DFT results

Lu<sub>2</sub>N (R-3m) / hybrid DFT (HSE06) / Debye temperature from elastic wave velocities 260.1 K
NaLi<sub>2</sub>H<sub>3</sub>I<sub>2</sub>ClBr<sub>3</sub> (P1) / PET-OMat-S+D3(BJ) (machine-learned potential) / Debye temperature from elastic wave velocities 128.2 K
KCuS (P-6m2) / DFT (LDA) / Debye temperature from elastic wave velocities 359.4 K
WAu<sub>2</sub>Ag (P4/mmm) / hybrid DFT (HSE06) / Debye temperature from elastic wave velocities 222.3 K
Cs<sub>3</sub>NbSe<sub>3</sub>Te (R3m) / DFT-PBEsol / Debye temperature from elastic wave velocities 110.1 K
CaMgAg4Se8 (I-4) / hybrid DFT (HSE06) / Debye temperature from elastic wave velocities 169.8 K
TiIrRhAl (I-4m2) / hybrid DFT (HSE06) / Debye temperature from elastic wave velocities 476.0 K
Ga<sub>3</sub>AlP<sub>2</sub>Sb<sub>2</sub> (Amm2) / PET-OMat-S (machine-learned potential) / Debye temperature from elastic wave velocities 318.0 K